SnAlNaSe4 [I-4, no. 82] / r²SCAN+rVV10 / volumetric mass density 4.01 g/cm³ / formation energy ΔEcp relative to the most competing phases 29 meV/atom / E_coh per atom 3.59 eV/atom
NbPt2 [Immm] / DFT (r2SCAN) / volumetric mass density 16.90 g/cm³ / formation energy ΔEcp relative to the most competing phases -52 meV/atom / E_coh per atom 6.70 eV/atom / DOS at the Fermi level 0.53 per eV per atom
WTiNa2O6 [P2_1/c, no. 14] / DFT (r2SCAN) / volumetric mass density 5.64 g/cm³ / formation energy ΔEcp relative to the most competing phases 14 meV/atom / E_coh per atom 5.81 eV/atom
MnLiCsS2 [I-4m2, no. 119] / DFT (r2SCAN) / volumetric mass density 3.58 g/cm³ / formation energy ΔEcp relative to the most competing phases -32 meV/atom / E_coh per atom 3.70 eV/atom
Rb2I2ClF3 [Pm] / r²SCAN+rVV10 / volumetric mass density 3.67 g/cm³ / formation energy ΔEcp relative to the most competing phases 67 meV/atom / E_coh per atom 2.88 eV/atom
CuLi2P [P6_3/mmc, no. 194] / DFT (r2SCAN) / volumetric mass density 3.36 g/cm³ / formation energy ΔEcp relative to the most competing phases -55 meV/atom / DOS at the Fermi level 0.08 per eV per atom
CdAu2La2 [P4/mbm, no. 127] / r²SCAN+rVV10 / volumetric mass density 9.95 g/cm³ / formation energy ΔEcp relative to the most competing phases -1 meV/atom / E_coh per atom 4.26 eV/atom / DOS at the Fermi level 0.80 per eV per atom
LiBe2(BO3)F2 [R32] / r²SCAN+rVV10 / volumetric mass density 1.57 g/cm³ / formation energy ΔEcp relative to the most competing phases 121 meV/atom / E_coh per atom 5.84 eV/atom